First-principles data

When Mo3Tc2Si3 (space group Ibam) is calculated with r2SCAN, the E_f is -0.39 eV per atom.

We ran r2SCAN+U on Cs5Tl3Ni8Cr12O48 (space group R3) and found that its E_f is -1.69 eV per atom.